Ti2NbAl3 intermetallic in P-3m1 | MACE-MPA-0 (machine-learned potential) | elastic constant C44: 27.36 GPa
ordered Zr0.75Ti0.25Se2, freestanding sheet | HSE06 hybrid DFT | electron affinity: 5.17 eV
ScAlN2 in P4/mmm, neutral Al vacancy, 32-atom cell | HSE06 hybrid DFT (remark: doubtful: the moment doesn't fit the electron count, so bands are partly filled on this k-mesh) | theoretical widest gap near the Fermi level: 1.477 eV | theoretical gap between filled and empty levels: 0.000 eV | net spin moment of the cell: 1.504 μB | largest spin moment on one atom: 0.131 μB
Bi2Sb2TeSe5, sheet | PBE+D3(BJ) (remark: doubtful: it includes the strain energy of another functional's geometry) | energy of mixing from BiSbTe3 and BiSbSe3 as such sheets: 21.78 meV/atom
NbW2Mo2 in C2/m | DFT (PBE) | shortest distance between two atoms: 2.733 Å
Cl8GePb2Sn in P2/m | DFT (PBE) | volume: 27.7 Å³ per atom
rhombohedral AlBiO3, Zn_Al, 1 of 8 replaced | DFT (PBE) | theoretical widest gap near the Fermi level: 2.839 eV | theoretical gap between filled and empty levels: 0.000 eV
SnO2 (tin dioxide) in I4/m, neutral Li_i, simulation box of 36 atoms | r²SCAN+D3(BJ) | theoretical widest gap near the Fermi level: 2.441 eV | theoretical gap between filled and empty levels: 0.000 eV [experiment: SnO2 (phase not stated): band gap 3.5 eV (approximate value, undoped n-type)]
IrPt7 intermetallic in Cmmm, neutral V_Pt (site 2 of 3), simulation box of 32 atoms | r2SCAN meta-GGA | density of states within about 0.4 eV of the Fermi level: 1.365 states/eV per atom
zirconium vanadium carbide (Zr4VC5) in R-3m, B_C (site 2 of 3), 20% B-doped | DFT (PBEsol) | lattice constant a: 3.240 Å | lattice constant c: 40.21 Å | mean distance from the doped site to its 6 nearest neighbours: 2.417 Å | change in volume per atom: 2.268 %
2H-tantalum disulfide, freestanding sheet, 1 monolayer | LDA (VWN) | density of states within about 0.2 eV of the Fermi level: 0.754 states/eV per atom
Si5C4Ge in Cm, neutral Si vacancy (next to 2 C), 30-atom cell, from the pure elements | r2SCAN meta-GGA | formation energy: 0.78 eV